Calculated properties

formula, symmetry, system, method, remark, result
Ba3Hg2Cd2As4, "P-3m1, #164", -, DFT (r2SCAN), -, density of states within about 0.4 eV of the Fermi energy 0.344 states/eV per atom
ScTi, "P-6m2, #187", 3 + 3 superlattice, DFT (LDA), -, density of states within about 0.4 eV of the Fermi energy 1.443 states/eV per atom; maximum local spin moment 0.000 Bohr magnetons
CdPbS2, "P4/mmm, #123", -, BLYP, -, density of states within about 0.4 eV of the Fermi energy 0.176 states/eV per atom; energy relative to the composition-weighted average of PbS and CdS in their Fm-3m forms 57.28 meV atom⁻¹
Ru2NiGa3, "P4/mmm, #123", -, optB86b-vdW, -, density of states within about 0.4 eV of the Fermi energy 0.601 states/eV per atom
Zr4V4Al3Ga, "Amm2, #38", -, DFT-PBEsol, -, density of states within about 0.4 eV of the Fermi energy 1.001 states/eV per atom
AgBSe2, "C2/m, #12", -, optB88-vdW, -, density of states within about 0.4 eV of the Fermi energy 0.298 states/eV per atom
MgMnO2, P4/mmm, -, DFT (LDA), not the ground state, density of states within about 0.4 eV of the Fermi energy 0.347 states/eV per atom; electron spin polarization in an energy window around EF -8.33 %; ω_max(Γ) of the simulation cell 511.6 cm⁻¹; maximum local spin moment 3.594 Bohr magnetons
Sc2ZrTiCu8, "I4/mmm, #139", -, DFT (r2SCAN), -, density of states within about 0.4 eV of the Fermi energy 0.347 states/eV per atom; electron spin polarization in an energy window around EF 7.81 %; maximum local spin moment 0.636 Bohr magnetons
Ti2TaNbCu8, "C2/m, #12", -, HISS, -, density of states within about 0.4 eV of the Fermi energy 0.309 states/eV per atom
Pt3Se8, "R-3, #148", -, hybrid DFT (HSE06), -, density of states within about 0.4 eV of the Fermi energy 0.299 states/eV per atom; G_Hill 37.52 GPa; Young's modulus E in the Hill approximation 96.90 GPa; C11 134.2 GPa; C12 64.48 GPa; C13 50.20 GPa
ScAgGa, "Cmcm, #63", -, HISS, -, density of states within about 0.4 eV of the Fermi energy 0.428 states/eV per atom
W2ZnO4, "Fd-3m, #227", -2.25% biaxial strain in the (111) plane, r²SCAN+SOC, -, density of states within about 0.4 eV of the Fermi energy 0.405 states/eV per atom